First-principles data

MS0 run on MgInAlO4 (Cm), neutral O vacancy (next to 1 Al, 1 In and 2 Mg), 28-atom cell, from the pure elements (remark: doubtful: it includes the strain energy of another functional's geometry) finished: formation energy E_f = 4.8 eV